Within r2SCAN, Li4GaAl3O8 (space group R-3m) is found to have a bulk modulus of 152 GPa.

BaPb2TeSe2 (space group P-3m1) was studied in r2SCAN+rVV10, where its bulk modulus equals 46 GPa.